Simulation summary

Crystal  Case  Theory  Remark  Result
bilayer of GaSe-type GaInS2 (S-In-Ga-S from the bottom) on SnSe2 sliding from AbC AccA to AbC BaaB stacking  sites lettered from the bottom, anions in capitals, strained to a common lattice  r2SCAN+rVV10  not checked against measurements; the shear stress is rough  maximum interlayer shear stress for sliding out of AbC AccA stacking 301 MPa
a parallel bilayer of GaSe sliding from AbbA BccB to AbbA CaaC stacking  at -4% biaxial strain, sites lettered from the bottom, anions in capitals  r2SCAN+rVV10  not checked against measurements; the shear stress is rough  maximum interlayer shear stress 236 MPa
bilayer of GaSe-type GaInSe2 (Se-In-Ga-Se from the bottom) on SnSe2 sliding from AbC AccA to AbC BaaB stacking  sites lettered from the bottom, anions in capitals, strained to a common lattice  r2SCAN+rVV10  not checked against measurements; the shear stress is rough  maximum interlayer shear stress for sliding out of AbC AccA stacking 306 MPa
bilayer of WSiGeN4 (N-Si-N-W-N-Ge-N from the bottom) on WSi2N4 sliding from AbBcBbA BaAcAaB to AbBcBbA CbBaBbC stacking  sites lettered from the bottom, anions in capitals, strained to a common lattice  DFT (LDA)  not checked against measurements  peak interlayer shear stress (out of AbBcBbA BaAcAaB stacking) 1298 MPa
a parallel bilayer of MoS2 sliding from AbA BcB to AbA CaC stacking  at +2% biaxial strain, sites lettered from the bottom, anions in capitals  rev-vdW-DF2  not checked against measurements  maximum interlayer shear stress 530 MPa
antiparallel bilayer of CdI2-type ZnBr2 on HfSe2 sliding from AbC AcB to AbC BaC stacking  sites lettered from the bottom, anions in capitals, strained to a common lattice  r2SCAN+rVV10  not checked against measurements; rough, as the fitted sliding curve is poor; the shear stress is rough  peak interlayer shear stress out of AbC AcB stacking 291 MPa
MoSSe (S-Mo-Se upward) sliding atop MoSSe (Se-Mo-S upward) from AbA BcB to AbA CaC stacking  under a vertical pressure of 4 GPa, sites lettered from the bottom, anions in capitals  r2SCAN+rVV10  not checked against measurements  maximum interlayer shear stress 1127 MPa; monolayer 2D elastic constant C11 132.2 N/m; monolayer 2D elastic constant C12 31.5 N/m
a bilayer of GaSe-type In2SSe (Se-In-In-S from the bottom) on GaSe-type In2SSe (S-In-In-Se from the bottom) sliding from AbbA BaaB to AbbA CbbC stacking  sites lettered from the bottom, anions in capitals  r2SCAN+rVV10  not checked against measurements  peak interlayer shear stress (out of AbbA BaaB stacking) 274 MPa
SnSSe (Se-Sn-S from the bottom) on ZrS2 bilayer sliding from AbC AbC to AbC BcA stacking  sites lettered from the bottom, anions in capitals, strained to a common lattice  DFT (LDA)  not checked against measurements  peak interlayer shear stress out of AbC AbC stacking 408 MPa